Q: What does r2SCAN give for C on O's site next to Si on Al's site in α-Al2O3 in R-3c (charge -3, atom: C with 1 Si at 1.70 Å and 3 Al at 1.88 to 1.96 Å, part of the defect)?
A: The C Bader charge q (ground state) is -2.81 e.

Task: estimate the r²SCAN on r²SCAN+rVV10 geometries result for a C atom (in a molecule with no bond to the surface; bonded to O and 3 C) of intact adsorbed tBuOH on α-cristobalite SiO2(101) surface with 4.9 single silanol groups per nm² (coverage = 0.61/nm2).
Answer: ground-state q_Bader(C) 0.47 e, final-state partial charge on C from Bader analysis, including the charge of the core hole -0.59 e and adsorbate Bader electron gain in the core-hole state (overstates charge transfer) 0.07

Task: estimate the r²SCAN on r²SCAN+rVV10 geometries result for a C atom (bonded to 2 H, N and C; C-N 1.46 Å, C-C 1.53 Å; one of 3 alike) of intact adsorbed Hf(NEtMe)4 on fluorinated monoclinic HfO2(-111) with a surface F density of 18.3 × 10¹⁴ cm⁻² (coverage = 0.76/nm2) (remark: the surface is metastable, as it has a lower form; a bond of the surface opens).
Answer: ground-state q_Bader(C) 0.44 e, final-state partial charge on C from Bader analysis, including the charge of the core hole -0.72 e, adsorbate Bader electron gain in the core-hole state (overstates charge transfer) 0.06 and initial-state ΔBE(C 1s) range across like atoms (max − min) 0.50 eV

Task: estimate the r²SCAN on r²SCAN+rVV10 geometries result for a C atom (bonded to 3 H and Al; C-Al 2.01 Å; one of 2 alike) of intact adsorbed AlMe3 on Si3N4(10-10) (β phase, NH2: 4.5 nm⁻², NH: 4.5 nm⁻²) (coverage = 0.76/nm2).
Answer: ground-state q_Bader(C) -0.63 e, final-state partial charge on C from Bader analysis, including the charge of the core hole -1.33 e and adsorbate Bader electron gain in the core-hole state (overstates charge transfer) 0.08